{"compound": "Zn4S2SeTe", "space_group": "C2/m", "method": "DFT-HSE06", "DOS near EF (about ±0.2 eV) [states/eV per atom]": 0.099}
{"compound": "tetragonal NiPdZn2As2", "space_group": "P-4m2, No. 115", "system": "uniaxially strained by -0.75% along [100]", "method": "DFT-r2SCAN", "DOS near EF (about ±0.2 eV) [states/eV per atom]": 0.327}
{"compound": "tetragonal ZnPt5P", "space_group": "P4/mmm, No. 123", "method": "DFT-PBEsol", "DOS near EF (about ±0.2 eV) [states/eV per atom]": 0.425}
{"compound": "orthorhombic V2Al", "space_group": "Cmcm, No. 63", "system": "at 6 GPa", "method": "DFT (LDA)", "DOS near EF (about ±0.2 eV) [states/eV per atom]": 0.899}
{"compound": "tetragonal HfIr2Ga", "space_group": "I4/mmm, No. 139", "system": "(001)-plane biaxial strain: -1.6%", "method": "HSE03+SOC", "DOS near EF (about ±0.2 eV) [states/eV per atom]": 0.218, "average vF [10⁵ m/s]": 9.196, "E_strain [meV/atom]": 8.606, "average in-plane normal stress (+ tensile, − compressive) [GPa]": -5.656}
{"compound": "cubic platinum digermanide", "space_group": "Fm-3m, No. 225", "method": "DFT-HSE06", "DOS near EF (about ±0.2 eV) [states/eV per atom]": 0.334, "average vF [10⁵ m/s]": 8.572, "GH [GPa]": 16.99, "E_Hill [GPa]": 48.87, "second-order elastic constant C11 [GPa]": 157.9, "second-order elastic constant C12 [GPa]": 118.3}
{"compound": "monoclinic Mg2La2Ag3AuIn2", "space_group": "C2, No. 5", "system": "in the unit cell of Mg2La2Ag3AuAl2", "method": "DFT-PBEsol", "DOS near EF (about ±0.2 eV) [states/eV per atom]": 0.708}
{"compound": "cubic TaCu3", "space_group": "Pm-3m, No. 221", "system": "in the unit cell of TaCo3", "method": "DFT-PBEsol", "DOS near EF (about ±0.2 eV) [states/eV per atom]": 1.359, "average vF [10⁵ m/s]": 2.534}
{"compound": "A7 antimony", "system": "+3% (10-10) biaxial strain, out-of-plane dimension fixed", "method": "DFT-PBEsol", "DOS near EF (about ±0.2 eV) [states/eV per atom]": 0.070, "E_strain [meV/atom]": 16.04, "average in-plane normal stress (+ tensile, − compressive) [GPa]": 2.635}
{"compound": "orthorhombic ZrAl", "space_group": "Pnma, No. 62", "method": "DFT-HSE06", "DOS near EF (about ±0.2 eV) [states/eV per atom]": 0.325}
{"compound": "orthorhombic Na2CuSiS2Se2", "space_group": "Fmm2, No. 42", "method": "r²SCAN-L", "DOS near EF (about ±0.2 eV) [states/eV per atom]": 0.725}
{"compound": "tetragonal LaRhSi3", "space_group": "I4mm, No. 107", "method": "DFT (LDA)", "DOS near EF (about ±0.2 eV) [states/eV per atom]": 0.358}